DFT results

formula & theory & result \\
\hline
P_Si defect coordinated to 2 Ge and 2 Si at site 2 in plane 3 of Si₀.₅Ge₀.₅/a-Ti₀.₅₀(Si,Ge)0.50 junction sample 12 & HSE06 + SOC & segregation energy from the bulk -0.68 eV; shift of the electron barrier -0.914 eV \\
C_Si defect coordinated to 2 Ge and 2 Si at site 1 in plane 4 of Si₀.₅Ge₀.₅/a-Ti₀.₆₂(Si,Ge)0.38 junction sample 1 & r²SCAN (VASP, relaxed, cells: 4) & segregation energy from the bulk -0.11 eV; shift of the electron barrier -0.004 eV; volume added by the dopant -15.6 Å³ \\
substitutional S on Si site 2 (2 Ti and 3 Si neighbors) in layer 1 of the a-Ti₀.₅₀Si₀.₅₀/Si interface (sample 13) & r²SCAN (our DFT code, on VASP's structure, force limit: 0.01) & segregation energy from the bulk -1.56 eV; shift of the electron barrier -0.180 eV \\
In for Si in plane 3 (site 1, with 4 Si as neighbours) at a contact of amorphous Ti0.33Si0.67 on Si, sample 2 & HSE06 + SOC & segregation energy from the bulk -0.51 eV; shift of the electron barrier 0.316 eV \\